wurtzite GaN (P63mc), Mn on Ga's site next to Sc on Ga's site, charge -1, spin 5/2, about Cs symmetry, nucleus: Ga with 4 N at 1.90 to 1.96 Å, 3.18 Å from the atom with the most spin, mean of 2 alike
functional: r²SCAN on HSE06 geometries
remark: the isotropic part lacks core polarization; in a test radical the isotropic part was over 25% off the all-electron value
isotropic ⁶⁹Ga hyperfine coupling a: 9.93 MHz
axial ⁶⁹Ga hyperfine coupling b (A∥ = a + 2b): 0.53 MHz

β-Ga2O3 (C2/m, #12), (N(O)–Ge(Ga)) defect complex, charge +1, spin 1/2, on the Ga site with 4 O at a mean 1.84 Å and the O site with 3 Ga at a mean 1.87 Å, about C1 symmetry, nucleus: Ga with 3 O at 1.83 to 1.86 Å and 1 N at 1.91 Å, 1.91 Å from the atom with the most spin
functional: DD-PBE0 on HSE06 geometries
remark: the isotropic part lacks core polarization
isotropic ⁶⁹Ga hyperfine coupling a: -103 MHz
axial ⁶⁹Ga hyperfine coupling b (A∥ = a + 2b): 2.26 MHz

zinc blende GaAs (F-43m, #216), (H(i)–Si(Ga)) defect complex, charge +1, spin 1/2, about C3v symmetry, nucleus: Ga with 4 As at 2.44 to 2.46 Å, 5.88 Å from the atom with the most spin, mean of 3 alike
functional: DD-PBE0 on HSE06 geometries
remark: this charge is never the stable one; the isotropic part lacks core polarization
isotropic ⁶⁹Ga hyperfine coupling a: 47.9 MHz
axial ⁶⁹Ga hyperfine coupling b (A∥ = a + 2b): 3.59 MHz